Calculated properties

Within harmonic transition-state theory on optB88-vdW//rev-vdW-DF2, dissociation of adsorbed CHNH into CNH* and H* on Si-terminated t-WSi2(112) (tetragonal) (remark: the same calculation in rev-vdW-DF2 missed its lab check on barriers; the surface itself rearranges; the barrier may be too low, as DFT didn't follow the whole path) is found to have a log10 kf(200 °C) in s⁻¹ of 2.4, a log10 kf(300 °C) in s⁻¹ of 4.2, a log10 kf(400 °C) in s⁻¹ of 5.5 and a log10 of the backward rate constant in site⁻¹ s⁻¹ at 300 °C and unit coverages of 3.6.

Within ωB97X-D3(BJ), gaseous SiCl3(OSiMe3)⁺ (doublet, cation of: trichloro(trimethylsiloxy)silane) is found to have a ZPE of 3.267 eV.